Calculated properties

According to HSE06 on r2SCAN geometries, an O atom (bonded to 1 In, 1 Ga and 1 Zn; to 2 In, 1 Ga and 1 Zn without the defect; 2.59 Å from the defect) at interstitial H (charge -1; as a hydroxyl; nearest metals Zn at 2.4 Å, Ga at 2.4 Å, Zn at 2.5 Å, In at 2.7 Å and In at 2.8 Å) in non-crystalline InGaZnO₄ (remark: such values missed their lab check; a learned potential made the glass; metals trap two of the electrons, and in HSE06 such forms are almost never as stable as charge +1) has a NQCC C_Q for ¹⁷O of 5.12 MHz.
At the DFT-r2SCAN level, W at the coincidence interface of Ru(0001) with O-terminated α-quartz SiO2(0001) (substituting on the most compressed Ru site, one solute atom per 0.82 nm², matched at 13:4 surface cells, rotated by 13.9°, SiO2 strained by -0.9% and -0.9%) (remark: not checked against measurements; an idealized interface, with no sites tried inside the SiO2) shows a segregation energy ΔE_seg from a bulk Ru substitutional site (negative if bound) of -0.84 eV.